Calculations on Ge1 La4 Li4 Si5 (space group Cm) with HSE06 (remark: doubtful: it includes the strain energy of another functional's geometry) yield an excess enthalpy over a mechanical mixture of Cmcm Li₂La₂Ge₃ and Cmcm Li₂La₂Si₃ of 8.865 meV/atom.